Calculated properties

F at the grain boundary of a Σ7 (321)[-111] symmetric tilt bicrystal of fcc Rh, solute coverage 1.23 atoms/nm² / RPBE (remark: the same calculation in r2SCAN missed its lab check) / impurity segregation energy at its preferred segregation site, relative to its preferred site in bulk rhodium (negative if bound) -1.29 eV
(2×1)-reconstructed Si(100) with each dimer atom capped by a single H compared with amorphous SiO<sub>2</sub> bearing 4.1 OH/nm², initial uptake of SiCl4 with no inhibitor, P<sub>prec</sub> = 10 Pa / transition-state theory on ωB97M-V//r²SCAN+rVV10 (no better than guessing on published processes) (remark: r2SCAN+rVV10 missed its lab check on sticking probabilities; first steps on ideal surfaces, not a film's selectivity; one patch of a glass that a learned potential made; the limits are for a further step that takes 1 s or no time; the reference surface relaxed to a lower form; the slab has a lower form; this approach missed its lab check on selectivity; uptake on H-terminated Si may be too high) / lower-bound log10 uptake selectivity (rate on H-terminated Si over rate on SiO<sub>2</sub>) at 400 °C -8.4 / lower-bound log10 uptake selectivity (rate on H-terminated Si over rate on SiO<sub>2</sub>) at 500 °C -7.2 / lower-bound log10 uptake selectivity (rate on H-terminated Si over rate on SiO<sub>2</sub>) at 600 °C -6.2 / upper limit of log10 selectivity (ratio of uptake rates) for H-terminated Si over SiO<sub>2</sub> at 400 °C -5.5 / upper limit of log10 selectivity (ratio of uptake rates) for H-terminated Si over SiO<sub>2</sub> at 500 °C -4.7 / upper limit of log10 selectivity (ratio of uptake rates) for H-terminated Si over SiO<sub>2</sub> at 600 °C -4.1
monoclinic ZrO2 (space group P21/c), interstitial F next to interstitial H, charge -1, spin 1/2, about C1 symmetry, nucleus: F with 3 Zr at 2.11 to 2.48 Å and 2 O at 2.26 to 2.27 Å, part of the defect, 3.43 Å from the atom with the most spin / r²SCAN on HSE06 geometries (remark: this charge is never the stable one; in a test radical the isotropic part was over 25% off the all-electron value) / a<sub>iso</sub>(¹⁹F) 4.55 MHz / ¹⁹F dipolar hyperfine coupling T (A∥ = A<sub>iso</sub> + 2T) 3.11 MHz
amorphous InGaZnO4 (cooled at 3 K/ps), In atom (with a share of the trapped electrons; neighbours O at 2.07, 2.10 and 2.36 Å; nearest metal In at 2.93 Å; 1.79 Å from the defect) at an O vacancy holding one H (charge -1; as H on metal; the missing O was bonded to 2 In and 1 Zn; nearest metals In at 1.8 Å, In at 1.8 Å, Zn at 2.0 Å, Ga at 3.0 Å and Ga at 3.4 Å) / HSE06 ΔSCF on r²SCAN geometries (remark: not checked against measurements; a learned potential made the glass; metals trap two of the electrons, and in HSE06 such forms are almost never as stable as charge +1; without the cell's charged background, about 0.2 eV higher per unit of positive charge) / ΔBE(In 3d) relative to the In mean in the defect-free film -0.54 eV